Calculated properties

When MoF6 adsorbed on a full inhibitor layer of acetic acid (bound by AcOH + OH* → C2H3O2* + H2O; 3.4 per nm²), less one molecule per cell, on a-SiO2 slab with 4.1 surface OH per nm² (1.45 nm² cell, gas at 10 Pa) is calculated with transition-state theory on rev-vdW-DF2//r²SCAN+rVV10 (remark: not checked against measurements; one patch of a glass that a learned potential made; the slab has a lower form; with estimated vibrations), the log10 of the equilibrium fractional coverage by the intact molecule, ignoring reactions (400 °C) is -12.5. When bis(ethylcyclopentadienyl)ruthenium adsorbed on a full inhibitor layer of acetic acid (bound by AcOH + OH* → C2H3O2* + H2O; 6.7 per nm²) on a-HfO2 slab with 6.7 surface OH per nm² (1.19 nm² cell, gas at 10 Pa) is calculated with transition-state theory on optB88-vdW//r²SCAN+rVV10 (remark: not checked against measurements; one patch of a glass that a learned potential made; with estimated vibrations), the log10 of the equilibrium fractional coverage by the intact molecule, ignoring reactions (250 °C) is -6.0.